First-principles data

paraguanajuatite (Bi₂Se₃), S replacing Se (S_{Se}), Wyckoff 3a site with 6 Bi neighbours, mean distance 3.07 Å, chemical potentials set to the elemental phases by r2SCAN+rVV10 with HSE06 band edges (remark: not checked against measurements) -> defect formation energy E^f for a mid-gap Fermi level 0.01 eV, equilibrium charge state for a mid-gap Fermi level 0.00 e
MgZn₇Se₈ in F-43m, No. 216, Ir replacing Zn (Ir_{Zn}), ordered alloy, 4-fold Se-coordinated 4b site, mean host bond length 2.47 Å, pure-element chemical potentials by rev-vdW-DF2 with HSE06 band edges (remark: not checked against measurements) -> defect formation energy E^f for a mid-gap Fermi level 3.80 eV, equilibrium charge state for a mid-gap Fermi level 0.00 e
Mg₃CdTe₄ in P-43m, No. 215, Fe replacing Mg (Fe_{Mg}), ordered alloy, chemical potentials referenced to the elemental phases by rev-vdW-DF2 with HSE06 band edges (remark: not checked against measurements) -> defect formation energy E^f for a mid-gap Fermi level 2.62 eV, equilibrium charge state for a mid-gap Fermi level 0.00 e
GaAl₃P₄ in P-43m, No. 215, C replacing Al (C_{Al}), ordered alloy, chemical potentials referenced to the elemental phases by r2SCAN with HSE06 band edges (remark: not checked against measurements) -> defect formation energy E^f for a mid-gap Fermi level 4.97 eV, equilibrium charge state for a mid-gap Fermi level 1 e
Ga₃AlP₄ in P-43m, No. 215, Co replacing Ga (Co_{Ga}), ordered alloy, chemical potentials referenced to the elemental phases by rev-vdW-DF2 with HSE06 band edges (remark: not checked against measurements) -> defect formation energy E^f for a mid-gap Fermi level 1.49 eV, equilibrium charge state for a mid-gap Fermi level -1 e
Si₂CN₄ in Aea2, No. 41, interstitial W (Wᵢ), μ_i = μ_i(pure element) for every species by rev-vdW-DF2 with HSE06 band edges (remark: a lower state may be missing; not checked against measurements) -> defect formation energy E^f for a mid-gap Fermi level 2.76 eV, equilibrium charge state for a mid-gap Fermi level 0.00 e
HfZrO4 in P21, Er on Hf's site, an ordered alloy, with the pure elements as reservoirs by r2SCAN with HSE06 band edges (remark: the guest's 4f shell is frozen; not checked against measurements) -> defect formation energy E^f for a mid-gap Fermi level 0.76 eV, equilibrium charge state for a mid-gap Fermi level -1 e
InAl3P4 in P-43m, La on Al's site, an ordered alloy, with the pure elements as reservoirs by HSE06 (remark: a hybrid suits this metal reservoir poorly; not checked against measurements) -> defect formation energy E^f for a mid-gap Fermi level 0.23 eV, equilibrium charge state for a mid-gap Fermi level 0.00 e, formation energy at the VBM for charge state +1 0.18 eV, formation energy at the VBM for charge state 0 0.23 eV
rutile GeO₂ in P4₂/mnm, No. 136, interstitial Pt (Ptᵢ), μ_i = μ_i(pure element) for every species by HSE06 (remark: a lower state may be missing; a hybrid suits this metal reservoir poorly; not checked against measurements) -> defect formation energy E^f for a mid-gap Fermi level 6.38 eV, equilibrium charge state for a mid-gap Fermi level 2 e, formation energy at the VBM for charge state +4 -0.69 eV, formation energy at the VBM for charge state +2 2.60 eV, formation energy at the VBM for charge state +1 5.54 eV, formation energy at the VBM for charge state 0 8.89 eV
α-Ga₂O₃ in R-3c, No. 167, vanadium replacing Ga, μ_i = μ_i(pure element) for every species by r2SCAN with HSE06 band edges (remark: not checked against measurements) -> defect formation energy E^f for a mid-gap Fermi level -1.93 eV, equilibrium charge state for a mid-gap Fermi level 1 e
MgZnSe2 in P-4m2, Sb on Se's site, an ordered alloy, with the pure elements as reservoirs by rev-vdW-DF2 with HSE06 band edges (remark: not checked against measurements) -> defect formation energy E^f for a mid-gap Fermi level 3.04 eV, equilibrium charge state for a mid-gap Fermi level 0.00 e
zinc-blende ZnTe, Se replacing Te (Se_{Te}), μ_i = μ_i(pure element) for every species by HSE06 (remark: not checked against measurements) -> defect formation energy E^f for a mid-gap Fermi level -0.48 eV, equilibrium charge state for a mid-gap Fermi level 0.00 e, formation energy at the VBM for charge state 0 -0.48 eV